DFT results

At the r²SCAN level, the Nb vacancy on Al/Nb-terminated D022 Al3Nb(112) (without surface reconstruction) (remark: not checked against measurements; a lower path may exist; uses lower magnetic states in which it wasn't relaxed) shows an imaginary frequency of the transition state for diffusion along [11-1] (absolute value) of 1.9 THz.
At the rev-vdW-DF2//r²SCAN+rVV10 level, the reaction [C2H6N]* + MoCp2H2 → H* + [C2H6N]MoH(C5H5)2 (MoCp2H2 = bis(cyclopentadienyl)dihydridomolybdenum) at a full inhibitor layer of bis(dimethylamino)dimethylsilane (bound by SiMe2(NMe2)2 → SiC4H12N* + C2H6N*; 1.1 per nm²) on clean TiN(100) (slab cell with a surface area of 1.78 nm²) (remark: not checked against measurements) shows a reaction energy from the separated reactants to the separated products of 1.30 eV.
According to LDA, rutile-structured TiO2 with Ti-site co-substitution of 1 Al and 1 V per 8-f.u. supercell (minimum-energy configuration among those examined, no residual stress, sp. gr. P1, rutile parent-cell axes (a ≤ b)) (remark: not checked against measurements; the cell is polar, so this may be a frozen ferroelectric's response; undoped rutile TiO2 comes out much too soft; includes local shifts around the defects) has a formal-charge ionic polarization of 12.1 μC/cm2.
According to HSE06, O on N's site in a stack of monoclinic ZrO2(010) between TiN(001) electrodes (4.2 Å inside the electrode from interface 1, at a site bonded to 6 Ti, 9.2×10¹³ per cm²) (remark: one site in one model) has a Bader effective charge of the O atom (negative = electrons gained) of -1.49 e.
According to HSE06 on r²SCAN geometries, an O atom (bonded to 1 Ga and 3 Zn; 2.75 Å from the defect) at interstitial H (charge -1; as a hydroxyl; nearest metals Ga at 2.4 Å, Zn at 2.5 Å, Zn at 2.6 Å, Zn at 2.7 Å and Ga at 2.9 Å) in amorphous oxide with a metal composition of In:Ga:Zn = 1:3:6 (remark: such values missed their lab check; a learned potential made the glass; metals trap two of the electrons, and in HSE06 such forms are almost never as stable as charge +1; includes a lasting rearrangement of the glass) has a ¹⁷O QCC (C_Q) of -3.37 MHz.
According to r²SCAN, a Si dangling bond (backed by three C) with added SH near the interface of SiO2 on the polar faces of 4H-SiC (at a depth of 0.8 Å in 4H-SiC, measured from interface 1 between its Si face (0001) and SiO2) (remark: one site in one model; the site was built around H, so may be tight; a lower structure may be missing; the passivant also bonds to other atoms; not checked against measurements) has a passivation reaction energy (negative if exothermic) exchanging atoms with orthorhombic S8 and H2 molecules (Fermi level at mid-gap of 4H-SiC) of -0.37 eV and a passivation reaction energy (negative if exothermic) from H2S, releasing 1/2 H2 (Fermi level at mid-gap of 4H-SiC) of -0.09 eV.
According to transition-state theory on r²SCAN+rVV10, the reaction Ru(EtCp)2 → C14H17Ru* + H* (by C-H scission; Ru(EtCp)2 = bis(ethylcyclopentadienyl)ruthenium) at a full inhibitor layer of ethanol (bound by EtOH → C2H5O* + ½ H2; 5.4 per nm²), less one molecule per cell, on clean (0001) facet of Co (1.47 nm² surface unit cell, gas-phase pressure of 10 Pa) (remark: not checked against measurements; an unconfirmed saddle; the reference layer relaxed to a lower form; with estimated vibrations) has an Arrhenius activation energy at 250 °C, relative to the adsorbed state of 1.27 eV, a log10 of the prefactor of the reaction from the adsorbed state in s⁻¹ at 250 °C of 13.1, a log10 of the forward rate constant from the adsorbed state (s⁻¹) at 250 °C of 0.8, a log10 of the reverse rate constant in s⁻¹ at 250 °C of 3.4 and a log10 of the reactive sticking coefficient at 250 °C of -12.7.
At the r²SCAN on HSE06 geometries level, an antimony atom occupying a hafnium lattice site in ordered Hf0.5Zr0.5O2 (Pc, monoclinic) (polar orthorhombic phase, Hf and Zr in alternate (001) planes, charge -2, spin 1/2, about C1 symmetry, nucleus: Hf with 7 O at 2.01 to 2.22 Å, 3.44 Å from the atom with the most spin) (remark: this charge is never the stable one; a lower, rearranged state exists) shows a spin density integrated over the atom's Voronoi cell of 0.015 electrons.
According to r²SCAN, an In atom (bonded to 6 O at 2.10 to 2.31 Å) in low-density a-InGaZnO4 (ρ = 4.75 g/cm³) (defect-free, melt-quenched sample 6) (remark: such values missed their lab check, which had only other elements; a learned potential made the glass) has a ¹¹⁵In nuclear quadrupole coupling constant (C_Q) of -230 MHz and a quadrupolar asymmetry parameter ηQ of 0.76.
According to r²SCAN+rVV10 on rescaled rev-vdW-DF2 geometries, Si-terminated NbSi2(10-12) with one Nb atom 3.3 Å below the surface replaced by Mo (remark: the same calculation in rev-vdW-DF2 missed its lab check on pure metals) has a substitution energy E_sub (Mo on the Nb site, elemental solid reference states) of 0.34 eV and an E_seg (vs. equivalent site 4.1 Å deep, negative when this site is preferred) of -0.03 eV.
At the r²SCAN+rVV10 level, wurtzite GaN(0001) sandwiched between short-circuited N-terminated WN(0001) electrodes (film thickness 8 cation planes, NiAs-type WN electrodes strained to the film, sharp interfaces, single domain, plane index increasing in the direction of P) (remark: not checked against measurements; an electrode reconstructed) shows an average atoms-in-molecules (AIM) charge per cation in cation layer 7 of 1.62 e and an average atoms-in-molecules (AIM) charge per cation in cation layer 8 of 1.68 e.
At the r²SCAN+rVV10 level, an α-cristobalite SiO2(101) surface carrying 4.9 fluorine atoms per nm² that has then adsorbed 3.7 HF per nm² (A = 1.63 nm² per surface cell) (remark: a rebuilt layer, which a real surface needn't reach; from a provisional projection) shows a mean ICOHP per F–Si bond, added F with 1 Si neighbours of -9.04 eV and an ICOBI_avg (F–Si) for added F with 1 F–Si bonds of 0.67.
According to r²SCAN molecular dynamics, one impact of a neutral 6.8 eV Xe atom on Pt(111) without adsorbates (incident at 30° from the normal, on a line that passes 0.39 Å from Pt at the top and 0.99 Å from Pt 2.3 Å below the top, slab at 0 K) (remark: not checked against measurements; one trajectory, not a mean) has a reflected Xe kinetic energy of 1.94 eV, a ratio of outgoing to incoming kinetic energy for scattered xenon of 28.6 %, an angle of emergence of the backscattered Xe from the normal of 28 deg and a change in flight direction of the Xe projectile on reflection of 124 deg.
At the optB88-vdW on rev-vdW-DF2 geometries level, an ordered monolayer of the carboxylic acid C13H10O2 (R-COOH → RCOO* + ½ H2, R = biphenyl-4-yl) on clean Cu(111) single-crystal surface (areal density 3.64 nm⁻², 1-molecule supercell) (remark: not checked against measurements; noisy by about 0.05 eV) shows a surface work function prior to functionalisation of 5.08 eV.
According to r²SCAN, the (-212) twin boundary in monoclinic HfO2 (remark: may depend on the cell's size) has a shortest Hf–Hf interatomic distance of 3.06 angstrom, a minimum interatomic distance between Hf and O of 1.98 angstrom and a shortest O–O interatomic distance of 2.42 angstrom.
According to ωB97M-V//ωB97X-D3(BJ), the gas-phase dissociative ionization e⁻ + HfH(iPr)3 → HfH(iPr)2⁺ (rearranged) + iPr + 2 e⁻ (remark: not checked against measurements) has a 0 K thermochemical threshold energy of 8.52 eV.